Computed values

We ran r2SCAN+D3(BJ) on Bi3SbSe2Te4 (R3m) (-1.5% uniaxial strain along [1-100]) (remark: without LO-TO splitting) and found that its highest optical phonon frequency at Γ is 177 cm^-1.
We ran r2SCAN+SOC on Ba2HfTiRh2P4 (C222) and found that its density of electronic states g(E) within roughly 0.2 eV on either side of the Fermi level is 0.399 states/eV per atom.
When cobalt digermanide (Pnnm, #58) is calculated with r²SCAN, the enthalpy of formation is 0.07 eV/atom.
When Al2ZnZr3 (P4/mmm, #123) is calculated with PET-MAD-S 1.6 (machine-learned potential), the shear modulus (VRH average) is 51.41 GPa, the Young's modulus (Voigt–Reuss–Hill average) is 132.6 GPa, the second-order elastic constant C11 is 154.5 GPa, the second-order elastic constant C12 is 80.64 GPa, the second-order elastic constant C13 is 77.84 GPa and the second-order elastic constant C33 is 161.4 GPa.
We ran r2SCAN+rVV10 on Zn3HgMg2O6 (P3m1, #156) (remark: doubtful: the gap is so narrow that the bands may be inverted) and found that its orientationally averaged effective hole mass (harmonic average) is 0.555 m_0.
We ran PBEsol on CuAuCa2 (Fm-3m, #225) and found that its density of electronic states g(E) within roughly 0.2 eV on either side of the Fermi level is 0.709 states/eV per atom, its average electron speed at the Fermi level is 6.162 10⁵ m/s, its shear modulus (VRH average) is 22.44 GPa, its Young's modulus (Voigt–Reuss–Hill average) is 58.62 GPa, its second-order elastic constant C11 is 73.33 GPa and its second-order elastic constant C12 is 38.95 GPa.
We ran AM05 on AlGaNbTi (Pmmm, #47) (+2% isotropic strain within the (100) plane) and found that its calculated electronic band gap is 0.00 eV.
We ran AM05 on AgCuCdSiSe4 (I-4) and found that its mean atomic volume is 23.6 Å3/atom.